Formula; Symmetry; Case; Theory; Remark; Volume per atom [Å³/atom]
ZrCu3S4; P-43m; -; r2SCAN; -; 21
In2GaBAs4; I-42m; -; HSE06; -; 23
Ti4CuNi; P4/mmm; under an applied pressure of 8 GPa; PBEsol; -; 14
AgCu2In5; Cm; -1.6% (001) biaxial strain; r2SCAN; -; 21
ZrTi2GeO8; Cm; under an applied pressure of 2.5 GPa; r2SCAN; -; 12
cubic Mn2FeGa; -; -; mBEEF; doubtful; 12
Fe3Co3Pt4; P3m1; -; PBEsol; -; 13
CSe2 (carbon diselenide); P6_3/mmc; -; rVV10; -; 17
Ca3V2O8 (tricalcium divanadate); C2/m; ε_[010] = -2.25%, uniaxial; PET-OMat-S (machine-learned potential); -; 14
CaVAsO6; P312; -; PBEsol; -; 12
Cs2UI6; P-3m1; -; SevenNet-0 (machine-learned potential); doubtful: the cell may not be fully relaxed; 52
KTlGe2H6; Pm; -; r²SCAN+rVV10; -; 16
Cu2SnS2Te; Imm2; -; r2SCAN; -; 23
MgZn3S4; R3m; -; PBEsol; -; 20
Ba2MnSeO6; P4/mmm; -; r2SCAN; not the ground state; 13
Ti2Rh4Ni2B; I4/mmm; -; BEEF-vdW; -; 13